compound	symmetry	functional	remark	magnetic moment [Bohr magnetons per atom]
LiMnGe2O6	Cmce	r2SCAN+U+rVV10	-	0.00
B₂BeTa	Cmcm	r2SCAN	-	0.00
Li₆MgPb₂	P3m1	r2SCAN	-	0.00
BaCaMn₂O₆	P31c	r2SCAN+U	-	0.00
AgF₆K₂Tl	Fm3̄m	r2SCAN	-	0.00
Co4Be3As	Im-3m	PBEsol	-	0.00
C₃PTi₂V₂	P6₃/mmc	r2SCAN	-	0.04
ScRuP	P-62m	PBE	-	0.00
F₃O₂PbV	Cc	PBE	-	0.00
NaFe2F6	P1	r2SCAN+U	the magnetic order is undecided	1.00
AgI₂In	I4/mcm	HSE06	-	0.00
AgAsK₂	Cmcm	r2SCAN	-	0.00
Cs5AuSe2	Cm	HSE06	-	0.00
SrNi	P63/mmc	r2SCAN	-	0.04
CrO₆SmTe	P3̄1c	HSE06	4f moments left out	0.00
C₃FeLu₄	Pm3̄m	r2SCAN	-	0.35
YNi5P3	Cmcm	r2SCAN	-	0.00
HgIn2Te4	I-42m	r2SCAN+rVV10	-	0.00
Sc₃Si	Cmcm	PBE	-	0.00
O₄₈Pr₄Ra₉W₁₁	P4̄	r2SCAN	4f moments left out	0.00
TiMnH7	R3m	PBE	-	0.00
Cs₃Fe₄S₆	C2/m	r2SCAN	-	0.00
CuF₄Na	C2/m	r2SCAN	-	0.00
Mg₂N₈VZr₄	I4/mmm	r2SCAN	-	0.00
Ba₂MoO₅	Pnma	r2SCAN	-	0.00
Mn₃Zn	Pm3̄n	PBE	-	0.00
BeCMg	P4/nmm	r2SCAN+rVV10	-	0.00
FeNaO₆Te₂	P2₁/c	r2SCAN	-	0.00
Li₅Mn₂N₄	P4̄2m	r2SCAN	-	0.00
Cu₃O₄Ti	Pnnm	r2SCAN	-	0.00
CoO₄V	Pnc2	r2SCAN	-	0.00
VF2	Pbcn	r2SCAN+U+rVV10	-	0.00